{"formula": "amorphous SiO2 with 4.1 OH per nm²", "case": "band of the Si-O stretch of OH bonded to Hf and Si (one mode per cell) at the reacting site before the step O-H* + O-HfBr3* → (O)2HfBr2* + HBr (earlier: HfBr4 binds at O-H and loses Br as HBr), 1.5 nm² cell", "xc": "GGA-PBEsol", "remark": "not checked against measurements; one small patch, and a learned potential made the glass; rough, from few k-points", "in-plane IR intensity per cell (x + y) [km/mol]": 150}